Computed values

GePb (Cm), on the lattice of SnGe
functional: DFT (LDA)
near-Fermi-level density of states (DOS, window half-width ≈ 0.2 eV): 0.373 states/eV per atom

CaScAs (P4/nmm)
functional: DFT-PBEsol
near-Fermi-level density of states (DOS, window half-width ≈ 0.2 eV): 1.007 states/eV per atom
G_Hill: 40.89 GPa
VRH-averaged elastic modulus E: 99.43 GPa
C11: 108.5 GPa
C12: 32.44 GPa
C13: 33.32 GPa

YCo2P2 (I4/mmm), -0.8% biaxial strain in the (100) plane
functional: AM05
near-Fermi-level density of states (DOS, window half-width ≈ 0.2 eV): 0.539 states/eV per atom
degree of spin polarisation around EF: -15.96 %
highest spin moment of any atom: 0.588 μB

CInTa3 (Cmcm)
functional: vdW-DF
near-Fermi-level density of states (DOS, window half-width ≈ 0.2 eV): 0.411 states/eV per atom

Al2Co3W (P4/mmm), -1.5% biaxial strain in the (001) plane
functional: AM05
near-Fermi-level density of states (DOS, window half-width ≈ 0.2 eV): 0.472 states/eV per atom
strain-induced change in total energy: 6.495 meV atom⁻¹
average of the two in-plane principal stresses (tension taken as positive): -5.977 GPa

Ir4MgY (F-43m)
functional: r2SCAN+SOC
near-Fermi-level density of states (DOS, window half-width ≈ 0.2 eV): 0.892 states/eV per atom

Hf2N4VZr (Pmmm)
functional: DFT (LDA)
near-Fermi-level density of states (DOS, window half-width ≈ 0.2 eV): 0.509 states/eV per atom
degree of spin polarisation around EF: 18.99 %
highest spin moment of any atom: 0.675 μB

CaLa2Te3 (P-3m1), +1.8% shear strain between [0001] and [1-100]
functional: DFT (LDA)
near-Fermi-level density of states (DOS, window half-width ≈ 0.2 eV): 0.485 states/eV per atom
strain-induced change in total energy: 1.568 meV atom⁻¹
shear stress τ: 0.890 GPa

GaSiTi (Cmcm), at 6 GPa
functional: HISS
near-Fermi-level density of states (DOS, window half-width ≈ 0.2 eV): 0.290 states/eV per atom

Cu4MnSe4 (I-42m)
functional: DFT-r2SCAN
near-Fermi-level density of states (DOS, window half-width ≈ 0.2 eV): 0.461 states/eV per atom
degree of spin polarisation around EF: 48.83 %
highest spin moment of any atom: 3.876 μB

ordered Ba0.5Sr0.5Al2 (Imm2)
functional: r2SCAN+D3(BJ)+SOC
near-Fermi-level density of states (DOS, window half-width ≈ 0.2 eV): 0.126 states/eV per atom

ZnTaF6 (P312)
functional: DFT-PBEsol
remark: doubtful: a missing or small moment may come from starting with too little spin, or none
near-Fermi-level density of states (DOS, window half-width ≈ 0.2 eV): 1.139 states/eV per atom

N4NbTi2Zr (Pmm2)
functional: AM05
near-Fermi-level density of states (DOS, window half-width ≈ 0.2 eV): 0.447 states/eV per atom

Pd7Ga (Fm-3m), on the lattice of Pd7Sn
functional: DFT-r2SCAN
near-Fermi-level density of states (DOS, window half-width ≈ 0.2 eV): 1.359 states/eV per atom

MoCu2 (P4/mmm)
functional: HISS
near-Fermi-level density of states (DOS, window half-width ≈ 0.2 eV): 0.501 states/eV per atom

FeSi-type AlPt
functional: HISS
near-Fermi-level density of states (DOS, window half-width ≈ 0.2 eV): 0.148 states/eV per atom

Ca2N2Ru (I4/mmm)
functional: DFT-PBEsol
remark: doubtful
near-Fermi-level density of states (DOS, window half-width ≈ 0.2 eV): 0.492 states/eV per atom

ZrSeTe (C2/m)
functional: rVV10
near-Fermi-level density of states (DOS, window half-width ≈ 0.2 eV): 0.162 states/eV per atom

AgCu4Sr (F-43m)
functional: DFT-PBEsol
near-Fermi-level density of states (DOS, window half-width ≈ 0.2 eV): 0.583 states/eV per atom
G_Hill: 27.84 GPa
VRH-averaged elastic modulus E: 75.92 GPa
C11: 128.5 GPa
C12: 74.75 GPa
C44: 28.49 GPa

Er2Ni2Sn (Immm)
functional: DFT-HSE06
remark: not the ground state
near-Fermi-level density of states (DOS, window half-width ≈ 0.2 eV): 0.392 states/eV per atom
degree of spin polarisation around EF: 13.36 %
highest spin moment of any atom: 3.031 μB

rocksalt indium arsenide, -1.5% uniaxial strain along [110]
functional: OFR2
near-Fermi-level density of states (DOS, window half-width ≈ 0.2 eV): 0.551 states/eV per atom
average band velocity magnitude at EF: 7.955 10⁵ m/s
strain-induced change in total energy: 1.766 meV atom⁻¹
uniaxial stress (tension positive): -1.348 GPa

CaLiSb (I4/mmm)
functional: WC
near-Fermi-level density of states (DOS, window half-width ≈ 0.2 eV): 0.256 states/eV per atom

AsBiS (C2/m), at 1 GPa
functional: r2SCAN+D3(BJ)
remark: doubtful
near-Fermi-level density of states (DOS, window half-width ≈ 0.2 eV): 0.030 states/eV per atom

delafossite CoO2Pd
functional: optB88-vdW
near-Fermi-level density of states (DOS, window half-width ≈ 0.2 eV): 0.180 states/eV per atom
average band velocity magnitude at EF: 4.804 10⁵ m/s